An O atom (bonded to 4 In; 3.28 Å from the defect) at an O vacancy holding two H (charge 0; as two H on metals; the missing O was bonded to 4 In; nearest metals In at 2.1 Å, In at 2.4 Å, In at 2.7 Å, In at 2.8 Å and In at 3.5 Å) in non-crystalline In2O3 was studied in DFT-r2SCAN (remark: not checked against measurements; a learned potential made the glass; includes a lasting rearrangement of the glass; with the core hole its sign may differ), where its initial-state O 1s core-level binding energy shift relative to the O average in the defect-free film equals 0.29 eV and its initial-state chemical shift of the O 1s XPS binding energy from the same atom's defect-free value equals 0.19 eV. the vapor-phase conversion of NbF5 and Zn(C2H5)2 into Nb(C2H5)F4 and Zn(C2H5)F by exchange of ligands was studied in PW6B95-D3(BJ)//ωB97X-D3(BJ) (remark: not checked against measurements), where its enthalpy of reaction at 298 K equals 28.5 kJ mol⁻¹. Within scalar-relativistic r²SCAN, the B–Pd pair (neutral atoms, isolated) (μ < 0 if Pd is δ−, lowest-energy electronic solution found) is found to have a dipole moment at R = 1.5 Å of 0.78 D. the (223) symmetric tilt boundary between bcc Nb grains with a Σ17 misorientation about [1-10] was studied in DFT-PBEsol (remark: the same calculation in r2SCAN missed its lab check), where its interfacial energy of the grain boundary equals 1.005 J m⁻². Within r²SCAN-D4//ωB97X-D3(BJ), the dissociative (e,2e) reaction of gas-phase ICN leading to neutral CN and the I⁺ ion (parent molecule: cyanogen iodide) is found to have a thermochemical threshold at 0 K of 13.71 eV. Cobalt at an interstitial site in baddeleyite-type HfO2 (charge +3, spin 1, about Ci symmetry, nucleus: O with 4 Hf at 2.15 to 2.27 Å, 2.58 Å from the atom with the most spin, mean of 2 alike) was studied in DFT-HSE06, where its principal component of A(¹⁷O) with the smallest absolute value equals -4.75 MHz, its ¹⁷O principal hyperfine coupling constant (middle by magnitude) equals -4.78 MHz, its principal component of A(¹⁷O) with the largest absolute value equals -15.9 MHz and its core contribution to the ¹⁷O Fermi contact term equals 2.63 MHz. the reaction Ru(acac)2* + O* → Ru(acac)* + CH3C(O)2CHC(CH3)O* on Ru(10-15) (acac: acetylacetonate) was studied in RPBE//rev-vdW-DF2 (remark: a much lower path may exist), where its activation barrier with respect to the separately adsorbed reactants equals 2.61 eV. Within r²SCAN-D4/SMD//B3LYP-D4, the cleavage of the V–O bond by HCl in water for the VO(OH)2-OVO(OH)2 cluster model of V2O5 (3 more waters included explicitly, 1 mol dm⁻³ etchant with its components already associated, metal first takes up the new ligand) (remark: this method missed its lab check; includes the metal's uptake of water; the metal may hold too few waters; forms with a further bridge, which can be much lower, were left out) is found to have a reactant-complex free energy at 25 °C, referenced to the free reactants of 11.4 kJ mol⁻¹, a relative Gibbs energy of TS1 (V-Cl bond forming and H transfer, 25 °C, separated reactants taken as zero) of 47.9 kJ mol⁻¹, a ΔG of the intermediate vs. separated reactants (bond intact, new ligand other than H2O on the metal, 25 °C) of 34.1 kJ mol⁻¹, a free energy of the second transition state (V–O bond breaking) relative to the isolated reactants at 25 °C of 50.9 kJ mol⁻¹ and a ΔG of the product complex vs. separated reactants (25 °C) of 19.2 kJ mol⁻¹.